Simulation summary

At the r²SCAN+D3(BJ)-ATM level, Al<sub>2</sub>MgO<sub>4</sub> in Cmcm shows an average high-frequency dielectric constant of 3.088 and a n<sub>∞</sub> (orientational average) of 1.757. As measured, Al2MgO4 (Fd-3m) has an electronic permittivity of 2.96 (square of refractive index). As measured, Al2MgO4 (spinel) has a refractive index of 1.712 (gemstone). According to r²SCAN, AuRb<sub>3</sub>I<sub>4</sub> in Cmmm has an average high-frequency dielectric constant of 2.863 and a n<sub>∞</sub> (orientational average) of 1.692. At the AK13 level, half-Heusler IrZrSb shows an average high-frequency dielectric constant of 15.30, a n<sub>∞</sub> (orientational average) of 3.911 and an optical birefringence (extraordinary minus ordinary) of 0.000. According to GGA-PBEsol, ordered Mg<sub>0.5</sub>Cd<sub>0.25</sub>Hg<sub>0.25</sub>S<sub>0.5</sub>Se<sub>0.5</sub> in Pmm2 (under biaxial strain of +1.5% in the (010) plane) (remark: doubtful) has an average high-frequency dielectric constant of 6.302 and a n<sub>∞</sub> (orientational average) of 2.510. According to r²SCAN+D3(BJ), La2HfZrN2O4 in C2 has an average high-frequency dielectric constant of 5.914 and a n<sub>∞</sub> (orientational average) of 2.432. According to GGA-PBEsol, GaAlSrS<sub>4</sub> in I222 has an average high-frequency dielectric constant of 5.186 and a n<sub>∞</sub> (orientational average) of 2.277. According to GGA-PBEsol, ordered CdSn<sub>0.5</sub>Si<sub>0.5</sub>P<sub>2</sub> in I-4 (ε<sub>biax</sub> = +2.4% in the (110) plane, all other strains zero) (remark: doubtful) has an average high-frequency dielectric constant of 12.45 and a n<sub>∞</sub> (orientational average) of 3.529. According to r²SCAN, CaSe in F-43m has an average high-frequency dielectric constant of 3.642, a n<sub>∞</sub> (orientational average) of 1.908 and an optical birefringence (extraordinary minus ordinary) of 0.000. Experiment gives CaSe (B1, Fm-3m) a refractive index of 2.274 (at 589 nm). Experiment gives CaSe (rock-salt, Fm-3m) an electronic permittivity of 5.04. At the r²SCAN+D3(BJ)-ATM level, ordered Al<sub>0.5</sub>Ga<sub>0.5</sub>VO<sub>4</sub> in C2/m shows an average high-frequency dielectric constant of 4.015 and a n<sub>∞</sub> (orientational average) of 2.004. According to GGA-PBEsol, ordered LiSn<sub>0.5</sub>Ge<sub>0.5</sub>SeS in Cm has an average high-frequency dielectric constant of 9.025 and a n<sub>∞</sub> (orientational average) of 3.004. According to GGA-PBEsol, BaSrTiSe4 in P21/m has an average high-frequency dielectric constant of 6.540 and a n<sub>∞</sub> (orientational average) of 2.557. According to HLE16, chalcopyrite AgAlSe2 in I-42d (at 1.5 GPa) has an average high-frequency dielectric constant of 4.914 and a n<sub>∞</sub> (orientational average) of 2.217. Experimentally, AgAlSe2 (chalcopyrite, I-42d) at ambient pressure has a refractive index of 2.47. At the GGA-PBEsol level, PdYLiGe in F-43m (remark: doubtful) shows an average high-frequency dielectric constant of 21.43, a directionally averaged lattice thermal conductivity κ<sub>L</sub> at room temperature of 2.766 W/(m·K), a lattice thermal conductivity (κ<sub>xx</sub> + κ<sub>yy</sub> + κ<sub>zz</sub>)/3 at room temperature with one isotope per element of 2.822 W/(m·K) and a n<sub>∞</sub> (orientational average) of 4.630. According to r²SCAN, Tl<sub>3</sub>KF<sub>4</sub> in Pm has an average high-frequency dielectric constant of 3.561 and a n<sub>∞</sub> (orientational average) of 1.887. At the GAM level, GaY<sub>2</sub>Lu<sub>3</sub>N<sub>6</sub> in P-6m2 (with the lattice vectors of Sc<sub>3</sub>Y<sub>2</sub>GaN<sub>6</sub>) shows an average high-frequency dielectric constant of 6.766 and a n<sub>∞</sub> (orientational average) of 2.601. At the r²SCAN level, Bi<sub>2</sub>O<sub>2</sub>S in Pnnm shows an average high-frequency dielectric constant of 9.201 and a n<sub>∞</sub> (orientational average) of 3.033.